DFT results

[r2SCAN shifted to the HSE06 gap] orthorhombic Ta3N5 (Cmcm, #63): theoretical onset above band gap = 0.22 eV, onset of direct absorption at 10 per μm = 3.08 eV, direct absorption at 589 nm = 0.00 per μm, efficiency of an ideal solar cell 0.5 μm thick by direct absorption = 11.5 %
[r2SCAN shifted to the HSE06 gap] orthorhombic K4Mg2SnGe (Amm2, #38): theoretical onset above band gap = 0.46 eV, onset of direct absorption at 10 per μm = 1.44 eV, direct absorption at 589 nm = 64 per μm, efficiency of an ideal solar cell 0.5 μm thick by direct absorption = 4.9 %
[r2SCAN shifted to the HSE06 gap] trigonal ScInIrO6 (P-31c, #163): theoretical onset above band gap = 0.09 eV, onset of direct absorption at 10 per μm = 1.98 eV, direct absorption at 589 nm = 20 per μm, efficiency of an ideal solar cell 0.5 μm thick by direct absorption = 25.4 %
[r2SCAN+U+rVV10 shifted to the HSE06 gap] orthorhombic ZrVO2Cl2 (Pmm2, #25): theoretical onset above band gap = 0.06 eV, onset of direct absorption at 10 per μm = 2.59 eV, direct absorption at 589 nm = 0.00 per μm, efficiency of an ideal solar cell 0.5 μm thick by direct absorption = 18.0 %
[r2SCAN shifted to the HSE06 gap with spin–orbit coupling] Sr4BiAsI2 (P2/m): theoretical onset above band gap = 0.30 eV, onset of direct absorption at 10 per μm = 2.35 eV, direct absorption at 589 nm = 6.9 per μm, efficiency of an ideal solar cell 0.5 μm thick by direct absorption = 26.2 %
[r2SCAN shifted to the HSE06 gap] triclinic RhSi3As2 (P1, #1): theoretical onset above band gap = 0.46 eV, onset of direct absorption at 10 per μm = 1.66 eV, direct absorption at 589 nm = 28 per μm, efficiency of an ideal solar cell 0.5 μm thick by direct absorption = 19.3 %
[r2SCAN shifted to the HSE06 gap] hexagonal ZrV4S8 (P6_3/mmc, #194): theoretical onset above band gap = 0.01 eV, onset of direct absorption at 10 per μm = 1.13 eV, direct absorption at 589 nm = 37 per μm, efficiency of an ideal solar cell 0.5 μm thick by direct absorption = 31.9 %
[r2SCAN+rVV10 shifted to the HSE06 gap] Na2CeYTe4 (P2/m): theoretical onset above band gap = 1.05 eV, onset of direct absorption at 10 per μm = 3.53 eV, direct absorption at 589 nm = 0.57 per μm, efficiency of an ideal solar cell 0.5 μm thick by direct absorption = 8.8 %
[r2SCAN shifted to the HSE06 gap] Rb2NiPd2S4 (Fmmm): theoretical onset above band gap = 0.35 eV, onset of direct absorption at 10 per μm = 2.69 eV, direct absorption at 589 nm = 0.00 per μm, efficiency of an ideal solar cell 0.5 μm thick by direct absorption = 12.9 %
[r2SCAN shifted to the HSE06 gap] orthorhombic Li2IrCl6 (Pnnm, #58): theoretical onset above band gap = 0.20 eV, onset of direct absorption at 10 per μm = 1.47 eV, direct absorption at 589 nm = 0.043 per μm, efficiency of an ideal solar cell 0.5 μm thick by direct absorption = 21.1 %
[r2SCAN+rVV10 shifted to the HSE06 gap] GaAl2Sb3 (Cc): theoretical onset above band gap = 0.29 eV, onset of direct absorption at 10 per μm = 2.39 eV, direct absorption at 589 nm = 2.8 per μm, efficiency of an ideal solar cell 0.5 μm thick by direct absorption = 20.4 %
[r2SCAN shifted to the HSE06 gap] CaMn2As2 (I4/mmm): theoretical onset above band gap = 0.59 eV, onset of direct absorption at 10 per μm = 1.44 eV, direct absorption at 589 nm = 21 per μm, efficiency of an ideal solar cell 0.5 μm thick by direct absorption = 13.8 %
[r2SCAN shifted to the HSE06 gap] trigonal HgMnPoO6 (P312, #149): theoretical onset above band gap = 0.86 eV, onset of direct absorption at 10 per μm = 2.75 eV, direct absorption at 589 nm = 0.61 per μm, efficiency of an ideal solar cell 0.5 μm thick by direct absorption = 12.8 %
[r2SCAN+U+rVV10 shifted to the HSE06 gap] monoclinic RbWCl6 (C2/c, #15): theoretical onset above band gap = 0.18 eV, onset of direct absorption at 10 per μm = 2.51 eV, direct absorption at 589 nm = 0.43 per μm, efficiency of an ideal solar cell 0.5 μm thick by direct absorption = 18.8 %
[r2SCAN+rVV10 shifted to the HSE06 gap] TlSO2Br (Pmmn): theoretical onset above band gap = 0.03 eV, onset of direct absorption at 10 per μm = 2.68 eV, direct absorption at 589 nm = 0.00 per μm, efficiency of an ideal solar cell 0.5 μm thick by direct absorption = 9.1 %
[r2SCAN shifted to the HSE06 gap] monoclinic Ra2Ag5CmS6 (C2/m, #12): theoretical onset above band gap = 0.23 eV, onset of direct absorption at 10 per μm = 3.21 eV, direct absorption at 589 nm = 0.00 per μm, efficiency of an ideal solar cell 0.5 μm thick by direct absorption = 13.2 %